{"formula": "orthorhombic LaYBi2O4Se2", "sg": "#38", "xc": "HSE06", "remark": "doubtful: it includes the strain energy of another functional's geometry", "energy of mixing from LaBiO2Se and YBiO2Se in the I4mm structure [meV/atom]": 2.733}